Computed values

crystal  symmetry  case  theory  work function [eV]  experiment
BHf5Pb3  P6_3/mcm  (21-30) surface plane  r2SCAN  4.32  -
Bi2TeSe6  C2/m  (20-1) surface  r2SCAN+D4  5.90  -
ZrMnAs  Pnma  (112) surface  r2SCAN+rVV10  3.98  -
AlHf2Os3  R-3m  (01-12) surface plane  r2SCAN  4.27  -
B2Pd5  C2/c  (201) surface plane  r2SCAN  4.80  -
CaPdSn  Pnma  (101) surface plane  r2SCAN  3.03  -
MoRh6Sn  P4/mmm  (111) surface plane  r2SCAN  4.46  -
AlSiW  P3_212  (11-22) surface plane  LDA  4.78  -
Ru5Sc4Ta  P4/mmm  (215) surface plane  r2SCAN  3.68  -
AlB2-type B2Hf  P6/mmm  (10-11) surface plane  r2SCAN+rVV10  4.36  B2Hf (P6/mmm): work function = 3.85 eV
Fe3Mn3Si2  R3m  (11-20) surface plane  r2SCAN  4.52  -
BNi3  Pnma  (021) surface plane, spin-unpolarized  r2SCAN+rVV10  5.05  -
LaPt2Zn4  P4_2/mnm  (701) surface plane  r2SCAN  3.57  -
orthorhombic BMo  -  (150) surface plane  r2SCAN+rVV10  4.72  -
Al2PrSi2  P-3m1  (10-13) surface plane  r2SCAN  4.18  -
MnNi2Te3  P2_1/m  (10-1) surface plane  r2SCAN+rVV10  4.79  -